Computed values

We ran MACE-MPA-0 (machine-learned potential) on orthorhombic Al2As3In2N [No. 25] (-2% uniaxial strain along [001]) and found that its E_strained − E_unstrained is 1.170 meV/atom and its tension-positive uniaxial stress is -0.815 GPa.
We ran HSE06 on rhombohedral hexalithium uranate [No. 166] (+1% biaxial strain in the (0001) plane) and found that its computed band-gap energy is 4.07 eV.